DFT results

Crystal	Case	Functional	Remark	Result
the aqueous cleavage of the B-O bond of B(OH)2-OPO(OH)2 (a cluster model of borophosphosilicate glass) by OH⁻	3 further explicit waters, etchant at 1 mol/L, associative path	B3LYP-D4/C-PCM	this method missed its lab check	increase in Gibbs energy at 25 °C across the pair of points setting the barrier in ωB97M-V 35.2 kJ mol⁻¹
O vacancy near the interface of Hf0.5Zr0.5O2 on SiO2 on Si(001)	3.7 Å into the amorphous Hf0.5Zr0.5O2 from interface 3, the second interface of SiO2 with Hf0.5Zr0.5O2, at a site bonded to 2 Hf + 1 Zr	DFT (r2SCAN)	one site in one model; a metastable level in HSE06; not converged with the cell's size; the same calculation in HSE06 missed its lab check	trap energy E_T − E_V for the +1/0 transition, referenced to the Si valence band 0.36 eV
ligand substitution in water (C6H4O2²⁻ + [Al(H2O)6]³⁺ ⇌ [Al(C6H4O2)(H2O)4]⁺ + 2 H2O)	ligand, in any protonation state: catecholate	r²SCAN-D4/SMD//B3LYP-D4 with 12 explicit outer waters	the same calculation in ωB97M-V/SMD missed its lab check; the method's mean absolute error on like measurements is 1.9 log units	binding constant expressed as log10 K at 25 °C 17.8
bond-breaking step that turns adsorbed AlClI into adsorbed AlCl plus iodine adatom on Al/Co-terminated CoAl(110)	-	rev-vdW-DF2	this method missed its lab check; a bond is so stretched that an adsorbate may be little more than its pieces	activation energy from the adsorbed reactant 0.20 eV